Calculated properties

Crystal & Space group & System & Method & Result \\
\hline
Mg7SSe6 & Imm2 & - & PBE+D3(BJ) & ΔH_f -1.28 eV/atom \\
WMoTe4 & - & 2D form, uniaxial Δa/a_0 = -2%, with a the shortest lattice vector & GGA-PBE & N(E_F) 0.246 states/eV per atom \\